First-principles data

Formula, Symmetry, Case, Theory, Remark, E_f [eV per atom]
CdAl, R-3m, -, PET-OMat-S (machine-learned potential), -, 0.1
Zn3LiSbO6, R-3c, -, MACE-MPA-0 (machine-learned potential), -, -1.5
W2SSe2Te, P3m1, P3m1 atomic arrangement with 17% mixed pairs, DFT (LDA), doubtful: it includes the strain energy of another functional's geometry, -0.5
MoHfN2, P-6m2, -, DFT (r2SCAN), doubtful: it includes the strain energy of another functional's geometry, -1.1